When glassy 68.4SiO2–19.7K2O–11.8Na2O (mol%) is calculated with r²SCAN with HSE06's shift (remark: a learned potential made the glass), the calculated Tauc gap is 5.35 eV and the refractive index at 633 nm is 1.486. We ran r²SCAN with HSE06's shift on amorphous Zr83La17 oxynitride with 5% N (remark: a learned potential made the glass) and found that its calculated Tauc gap is 4.18 eV and its refractive index at 633 nm is 2.200. We ran r²SCAN with HSE06's shift on glassy Si0.94B0.06O0.251N1.146 (remark: a learned potential made the glass) and found that its calculated Tauc gap is 4.70 eV and its refractive index at 633 nm is 1.950. When glassy B0.7Si0.3O0.825N0.55 is calculated with r²SCAN with HSE06's shift (remark: a learned potential made the glass), the calculated Tauc gap is 5.06 eV and the refractive index at 633 nm is 1.639. When glassy 44.1Ta2O5–25.4Bi2O3–30.5TiO2 (mol%) is calculated with r²SCAN with HSE06's shift (remark: a learned potential made the glass), the calculated Tauc gap is 4.14 eV and the refractive index at 633 nm is 2.219. We ran r²SCAN with HSE06's shift on amorphous Hf65Sc35 oxynitride with 50% N (remark: a learned potential made the glass) and found that its calculated Tauc gap is 3.25 eV and its refractive index at 633 nm is 2.474. When glassy 39.2HfO2–17.6Nb2O5–30.1TiO2–13.1La2O3 (mol%) is calculated with r²SCAN with HSE06's shift (remark: a learned potential made the glass), the calculated Tauc gap is 4.35 eV and the refractive index at 633 nm is 2.154. When glassy Sb35Ge10Se33Te22 is calculated with r²SCAN with HSE06's shift (remark: a learned potential made the glass; this method failed a lab check: Tauc gap, between like materials), the calculated Tauc gap is 0.935 eV. When glassy 85.7SiO2–14.3P2O5 (mol%) is calculated with r²SCAN with HSE06's shift (remark: a learned potential made the glass), the calculated Tauc gap is 7.96 eV and the refractive index at 633 nm is 1.470. When glassy Sb50Ge20Te30 is calculated with r²SCAN with HSE06's shift (remark: a learned potential made the glass; this method failed a lab check: Tauc gap, between like materials), the calculated Tauc gap is 0.285 eV. We ran r²SCAN with HSE06's shift on amorphous boron silicon oxynitride (Si/(B+Si) = 0.49, N/(N+O) = 0.3) (remark: a learned potential made the glass) and found that its calculated Tauc gap is 5.45 eV and its refractive index at 633 nm is 1.582. When glassy 56Al2O3–40SiO2–4B2O3 (mol%) is calculated with r²SCAN with HSE06's shift (remark: a learned potential made the glass), the calculated Tauc gap is 6.00 eV and the refractive index at 633 nm is 1.637.